Simulation summary

The (113) facet of MgPd5Te (P4/mmm) was studied in r2SCAN, where its surface energy σ equals 1.19 J m-2.
Within r²SCAN+U, SrMnO2I (Cmcm) is found to have a calculated minimum direct band gap of 2.55 eV.
Within r2SCAN, Ti4Co3Ni9 (P-6m2) is found to have a mean atomic volume of 11.4 Å³ per atom.
Within r²SCAN+rVV10, pyrite-type RhTe2 is found to have a K0 of 109 GPa.